DFT results

Zr transport along the (11-22)/[1-100] symmetric tilt grain boundary in hexagonal close-packed Ru / RPBE (remark: the same calculation in r2SCAN missed its lab check) / segregation energy relative to the most stable site in bulk Ru (negative = favourable): -0.55 eV
one Si atom on free-standing graphene with a divacancy whose 4 rim atoms are replaced by N / rev-vdW-DF2 on r²SCAN+rVV10 geometries (remark: barely checked against measurements) / BE at the most stable site (vs. gas-phase atom, positive if bound): 6.69 eV / deepest-site energy referenced to an adatom on the defect-free sheet: -6.00 eV
anatase TiO2 (I4_1/amd), point defect V_Ti, spin magnetic moments of 2 and 1 μB in charge states 0 and -1, respectively, metastable in charge state 0 / r2SCAN (remark: one charge is never the lowest (negative U); from an extrapolated curve; such values missed their lab check) / E(q = 0, R_eq of q = -1) − E(q = 0, R_eq of q = 0): 0.93 eV
TaSi2 (P6222), interstitial O, another low site, O next to 2 Si and 2 Ta, 1.40 Å from the nearest ideal Si site / r2SCAN / lowest of the three local vibrational mode energies of O (host atoms fixed): 54 meV / O vibrational energy ħω (middle of three modes, frozen host lattice): 73 meV / vibrational quantum hν of O in a rigid host (stiffest of three modes): 79 meV
near-interface H_i at the InP(001)/pseudomorphic In0.5Ga0.5As interface, 1.1 Å into InP from interface 1, bonded to 1 P in charge state +1 and to 2 In in charge state -1 / TASK (remark: one site in one model; its depth differs with its charge; the same calculation in HSE06 missed its lab check) / +1/-1 trap level above the In0.5Ga0.5As valence band edge: 0.71 eV
GaN (P6_3mc), ordered alloy formed by replacing 1 out of every 4 Ga atoms with In, B4 (wurtzite) lattice, electrically neutral P3m1 cell of Ga3InN4, layered ordering with all-In (0001) planes, [-12-10] shear deformation on (10-10), all other stresses held at zero / r2SCAN (remark: not checked against measurements; earlier instabilities weren't tested) / ideal shear strength τ_max (first peak of true stress vs. strain): 15.8 GPa / engineering shear strain γ_m corresponding to the stress maximum: 28 % / solute-induced relative change in the ideal shear strength (ISS) of the host: -23.4 %
P on a Ru site at the Σ7 (321)[-111] symmetric tilt grain boundary of CsCl-structured RuAl, replacing the most tightly squeezed ruthenium atom, one solute atom for every 1.00 nm² / r2SCAN (remark: not checked against measurements) / ΔE_seg from a substitutional site in bulk RuAl (negative = attractive): -1.36 eV
the reaction MoH2Cp2* → MoH2(Cp)* + (Cp)* on Mo/Si-terminated tetragonal MoSi2(110) / RPBE//rev-vdW-DF2 (remark: this method puts whole depositions too far uphill) / reaction energy with each species adsorbed separately: -0.17 eV
Mo(CO)6 on amorphous HfO2 (6.7 F per nm²), coverage 0.84 × 10¹⁴ cm⁻², molecular state / ωB97M-V//r²SCAN+rVV10 (remark: not checked against measurements; one small patch, and a learned potential made the glass; the surface is metastable, as it has a lower form) / adsorption energy (negative if bound): -0.96 eV
α-cristobalite SiO2(101) surface with 4.9 single silanol groups per nm², band of the umbrella of CH3 bonded to In (2 modes per cell) at the reacting site after the step Hf-O-H* + InMe3 → Hf-O-InMe2* + CH4 (earlier: HfCl4 binds at O-H and loses Cl as HCl, then H2O replaces the grafted group's Cl with OH, releasing HCl (three times)), cell area 1.6 nm² / r²SCAN+rVV10 (remark: such values missed their lab check in r2SCAN+rVV10; the product may have lower forms) / intensity-weighted mean harmonic frequency: 1184 cm^-1 / harmonic wavenumber with deuterium substituted for hydrogen: 914 cm^-1
hydroxyl-terminated wurtzite ZnO(0001) with bridging OH at a surface density of 5.6 nm⁻², surface O atom (bonded to 2 H and Zn; donating 2 H bonds to O; 0.7 Å above the adsorbate-free surface's top heavy atom) beside intact adsorbed Mo(CO)6, adsorption density 0.92 nm⁻² / r²SCAN ΔSCF on r²SCAN+rVV10 geometries (remark: its lab check passed, but had no case like this; the slab has an unscreened polarization field; a bond of the surface opens) / core-hole screening contribution to the O 1s BE shift relative to the substrate signal: 1.84 eV
Al3Zr (I4/mmm), decohesion between adjacent (101) planes, Strukturbericht D0_23 / r2SCAN (remark: this method missed its lab check; leaves out plastic flow and lattice trapping) / ideally brittle (Griffith) mode I toughness, minimised over crack front orientation: 0.89 MPa m^0.5 / maximum Griffith mode-I fracture toughness over crack-front directions: 0.91 MPa m^0.5
*MoO2Br2 → *MoOBr2 + *O on Mo(110) predosed with silicon to 10.7 atoms nm⁻², surface cell area 1.12 nm² / harmonic transition-state theory on RPBE//rev-vdW-DF2 (remark: may be too fast, as any rise to the separated fragments isn't counted) / log10 of the reactive uptake coefficient per gas-surface collision at T = 300 °C: -9.3
amorphous InGaZnO_x (In/Ga/Zn molar ratio 2/1/3), O atom (bonded to 1 In, 1 Ga and 1 Zn at 1.92 to 2.13 Å), undefected host, quenched structure no. 5 / r²SCAN with semicore states (remark: such values missed their lab check; a learned potential made the glass) / NQCC C_Q for ¹⁷O: 4.32 MHz
aqueous [Zn(CH2N5)(OH)(H2O)3], distorted trigonal bipyramidal, singlet, ligand bound by 1 ring N; ligand, in any protonation state: 5-aminotetrazolate / ωB97M-V/SMD//B3LYP-D4 with no outer waters / HOMO energy level (E_HOMO): -9.347 eV / orbital energy of the possibly diffuse LUMO: 0.593 eV / continuum solvation energy: -162.2 kJ mol⁻¹ / electric dipole moment (μ): 9.75 D
shorted PbZr0.5Ti0.5O3-based FeCAP (P4mm phase, (001) orientation) with Al(001) electrodes, 16 cation planes thick, ending in (Zr,Ti)O2 below and PbO above, ordered alloy, fcc Al strained to fit the film, abrupt single-domain model, at the top electrode / PBEsol with a finer k-mesh on r²SCAN+rVV10 geometries (remark: the same calculation in r2SCAN+rVV10 missed its lab check; an electrode reconstructed; carriers spilled into the film in r2SCAN+rVV10, so barriers and fields reflect a pinned band edge, not the interface; includes any change in the interface's bonding) / ΔΦ_B for electrons (P away from electrode − P toward electrode): 0.31 eV